DFT results

formula, symmetry, system, theory, remark, result
Cu7Rh, Fm-3m, -, HSE06, -, density of states within about 0.2 eV of the Fermi level 0.309 states/eV per atom
CuPt5, Cmmm, -, BLYP, -, density of states within about 0.2 eV of the Fermi level 1.167 states/eV per atom
AuIrSc4, P4/mmm, -, PBEsol+SOC, doubtful, density of states within about 0.2 eV of the Fermi level 1.509 states/eV per atom
Hf2AlC, R-3m, -, PBEsol, -, density of states within about 0.2 eV of the Fermi level 0.289 states/eV per atom; mean Fermi velocity 5.455 10⁵ m/s; shear modulus (Hill average) 95.26 GPa; Young's modulus (Hill average) 232.6 GPa; elastic constant C11 300.9 GPa; elastic constant C12 59.03 GPa
TaInS2, P-6m2, "+2.4% uniaxial strain along [0001], other dimensions held", LDA (VWN), -, density of states within about 0.2 eV of the Fermi level 0.387 states/eV per atom; mean Fermi velocity 4.977 10⁵ m/s
CdSb2, I4_122, +0.75% equibiaxial strain in (110), optB86b-vdW, -, density of states within about 0.2 eV of the Fermi level 0.154 states/eV per atom
BaCa, P63/mmc, on the lattice of BaSr, MS-B86bl, -, density of states within about 0.2 eV of the Fermi level 1.589 states/eV per atom; mean Fermi velocity 2.489 10⁵ m/s
ScLuTe, P4/nmm, -, optB88-vdW, -, density of states within about 0.2 eV of the Fermi level 0.900 states/eV per atom
AlNi2Mn, Fm-3m, -, r²SCAN, -, density of states within about 0.2 eV of the Fermi level 0.667 states/eV per atom; mean Fermi velocity 4.361 10⁵ m/s; spin polarisation near the Fermi level -50.35 %; largest spin moment on one atom 3.744 μB
MoNaCl6, R-3, -, OFR2, -, density of states within about 0.2 eV of the Fermi level 0.640 states/eV per atom; spin polarisation near the Fermi level 99.99 %; largest spin moment on one atom 0.894 μB
hcp Ir, P63/mmc, -, HSE06, -, density of states within about 0.2 eV of the Fermi level 0.919 states/eV per atom; mean Fermi velocity 6.764 10⁵ m/s
GaZn2HgBa, Imm2, at 2 GPa, vdW-DF3-opt1, -, density of states within about 0.2 eV of the Fermi level 0.569 states/eV per atom
LaScGa2, P4/mmm, -, BEEF-vdW, -, density of states within about 0.2 eV of the Fermi level 0.643 states/eV per atom; mean Fermi velocity 3.581 10⁵ m/s
Pb2Ba2As2O, I4/mmm, at the lattice parameters of Ba2Ca2As2O, r²SCAN, -, density of states within about 0.2 eV of the Fermi level 0.090 states/eV per atom
Ir2WTiY, I-4m2, -, r2SCAN+D3(BJ)-ATM, -, density of states within about 0.2 eV of the Fermi level 0.627 states/eV per atom
Ni2RhMgC, P4/mmm, -, AM05, -, density of states within about 0.2 eV of the Fermi level 0.651 states/eV per atom
AlCuMg, I4mm, -, SCAN, -, density of states within about 0.2 eV of the Fermi level 0.293 states/eV per atom; mean Fermi velocity 10.10 10⁵ m/s
W5Ti3, Pm, -, PBEsol, -, density of states within about 0.2 eV of the Fermi level 1.004 states/eV per atom; shear modulus (Hill average) 69.52 GPa; Young's modulus (Hill average) 189.7 GPa; Poisson's ratio (Hill average) 0.364; longitudinal speed of sound in a polycrystal 4.846 km/s; transverse speed of sound in a polycrystal 2.238 km/s
Al2AuTi3, P4/mmm, -, PBEsol, -, density of states within about 0.2 eV of the Fermi level 0.928 states/eV per atom; shear modulus (Hill average) 64.55 GPa; Young's modulus (Hill average) 166.5 GPa; elastic constant C11 183.3 GPa; elastic constant C12 98.71 GPa; elastic constant C13 108.9 GPa
Cu2HfLa, P4/mmm, -, r2SCAN+SOC, -, density of states within about 0.2 eV of the Fermi level 0.954 states/eV per atom; mean Fermi velocity 3.629 10⁵ m/s
Nb4Cu3, P6/mmm, -, vdW-DF-cx, -, density of states within about 0.2 eV of the Fermi level 0.929 states/eV per atom
IrRh3, Pm-3m, "ε_[001] = +3%, uniaxial", SCAN, -, density of states within about 0.2 eV of the Fermi level 1.213 states/eV per atom; mean Fermi velocity 5.171 10⁵ m/s
ZrCdAg2, I-4m2, -, WC, -, density of states within about 0.2 eV of the Fermi level 0.422 states/eV per atom; mean Fermi velocity 4.794 10⁵ m/s
TiVSi, P4/nmm, -2% uniaxial strain along [100], HSE06, -, "density of states within about 0.2 eV of the Fermi level 0.395 states/eV per atom; energy relative to the unstrained cell -1.732 meV/atom; uniaxial stress, positive in tension 1.208 GPa"
CoAu2Ba2O2Se2, I4/mmm, at the lattice parameters of Ba2Ag2CoO2Se2, PBEsol, -, density of states within about 0.2 eV of the Fermi level 0.463 states/eV per atom; spin polarisation near the Fermi level -72.81 %; largest spin moment on one atom 1.990 μB
ZnCaBa, P4/mmm, -, OFR2, -, density of states within about 0.2 eV of the Fermi level 0.881 states/eV per atom
Hg3La2Sr, P4/mmm, -, vdW-DF3-opt1, -, density of states within about 0.2 eV of the Fermi level 1.011 states/eV per atom
TiHf3P4, P3m1, at 2.5 GPa, r2SCAN-L, -, density of states within about 0.2 eV of the Fermi level 0.304 states/eV per atom
PtMo4, R-3m, -, PBEsol, -, density of states within about 0.2 eV of the Fermi level 0.812 states/eV per atom; shear modulus (Hill average) 101.7 GPa; Young's modulus (Hill average) 271.7 GPa; elastic constant C11 426.5 GPa; elastic constant C12 244.9 GPa; elastic constant C13 161.5 GPa
Cr2Mn, Cmcm, "+1.6% biaxial strain in the (010) plane, other dimensions held", PBEsol, -, "density of states within about 0.2 eV of the Fermi level 1.259 states/eV per atom; energy relative to the unstrained cell 11.05 meV/atom; mean in-plane stress, positive in tension 9.736 GPa"
Ir5Nb, Cmmm, -, HSE12s, -, density of states within about 0.2 eV of the Fermi level 0.395 states/eV per atom
Ir2MoTi3, Cmmm, -, mBEEF, -, density of states within about 0.2 eV of the Fermi level 0.406 states/eV per atom